Computed values

Zr27O11 (#150) was studied in r2SCAN, where its density equals 6.77 g/cm³, its energy above competing phases equals 86 meV/atom, its cohesive energy equals 6.52 eV/atom and its states at Fermi level equals 0.45 per eV per atom. Al3VO6 (#2) was studied in r2SCAN+U, where its net moment equals 0.0 μB per atom. Mo2AuN (P-3m1) was studied in r2SCAN, where its volume equals 13 Å³ per atom. Within r2SCAN+rVV10, Mg2HfTe4 (Cmmm) is found to have a density of 6.03 g/cm³, an energy above competing phases of 54 meV/atom and a cohesive energy of 3.86 eV/atom. Within r2SCAN, Ca2RhCu3 (#166) is found to have a shear modulus of 36 GPa and a Young's modulus of 96 GPa. Within r2SCAN, Cu2Zn3Ga2 (Ibam) is found to have a volume of 14 Å³ per atom. Within r2SCAN, the (21-30) surface plane of MgSnTaS6 (#149) (remark: perhaps lowered by a distortion) is found to have a surface energy of 0.1 J/m². Within r2SCAN, Ba2FePdCuZnAs4 (#49) is found to have a density of 6.55 g/cm³, an energy above competing phases of 49 meV/atom, a cohesive energy of 3.69 eV/atom and a states at Fermi level of 0.32 per eV per atom. Mg2Ti3Pd17Au6 (#123) was studied in r2SCAN, where its energy above competing phases equals 1 meV/atom, its cohesive energy equals 4.33 eV/atom and its states at Fermi level equals 0.28 per eV per atom. VAsO4 (#198) was studied in r2SCAN, where its net moment equals 0.0 μB per atom. Within HSE06, Y2(CN2)3 (R-3c) is found to have a calculated band gap of 5.2 eV. Within r2SCAN+D4, TaF4 (#139) is found to have an energy of formation of -3.2 eV per atom. Within r2SCAN+rVV10, the (01-1) surface plane of RbHTe2O6F2 (#1) (remark: may be polar) is found to have a surface energy of 0.4 J/m². Within r2SCAN, Ba7Mg2Au10 (#71) is found to have a bulk modulus of 40 GPa. MgBe2N2 (#164) was studied in r2SCAN+rVV10, where its density equals 3.10 g/cm³, its energy above competing phases equals -99 meV/atom and its cohesive energy equals 5.10 eV/atom. Ba3SnTe4 (#35) was studied in HSE06, where its net moment equals 0.0 μB per atom. Within r2SCANh, ZnUHf22O24N16 (Pm) is found to have a volume of 14 Å³ per atom. A neutral vacancy on the tellurium sublattice (V_Te) in CsIn2Al2Sb3Te2 (#115) (Te-rich) was studied in r2SCAN+rVV10, where its defect formation energy equals 3.2 eV. Within r2SCAN+rVV10, AsSeCl (#14) is found to have a density of 3.72 g/cm³, an energy above competing phases of 39 meV/atom and a cohesive energy of 2.80 eV/atom. Within r2SCAN, the (001) surface plane of Ac3SiS2 (#51) is found to have a work function of 1.8 eV. Within HSE06+D3, Ba2AsCl (#166) is found to have a calculated least direct gap of 1.69 eV, a calculated band gap with spin-orbit coupling of 1.63 eV, a density of 4.60 g/cm³ and an energy above competing phases of -1 meV/atom. Within r2SCAN, NaCaSiTe3 (#12) is found to have a net moment of 0.0 μB per atom. MoGa6Al7Sb6As7O (#1) was studied in r2SCAN+rVV10, where its volume equals 25 Å³ per atom. Within r2SCAN+U, MnGeO3 (#61) is found to have a bulk modulus of 103 GPa.